* bare a-Al$_{2}$O$_{3}$, surface Al atom (bonded to 4 O, and to Cl of the adsorbate; 1.0 Å below the adsorbate-free surface's top heavy atom) beside reacted ZrCl4 (split into Cl3Zr (on Al and O) and Cl (on Al)), coverage 0.90 per nm²: r²SCAN ΔSCF on r²SCAN+rVV10 geometries (remark: its lab check passed, but had no case like this; one small patch, and a learned potential made the glass; other products may be lower) Al 2p3/2 chemical shift referenced to the substrate's own Al 2p3/2 line 0.35 eV, Al 2p3/2 initial-state shift vs. the substrate line 0.43 eV, Al 2p3/2 core-level shift from the substrate line (final-state part only) -0.08 eV